Calculated properties

r2SCAN+rVV10 run on clean (2×2) adatom-reconstructed Si(111) surface, with rest atoms, after uptake of 1.3 I atoms/nm², 1.53 nm² surface cell (remark: a rebuilt layer, which a real surface needn't reach; from a provisional projection) finished: mean I-Si ICOHP (added I bonded to 1 Si) = -5.11 eV, mean I-Si bond order ICOBI (added I bonded to 1 Si) = 0.92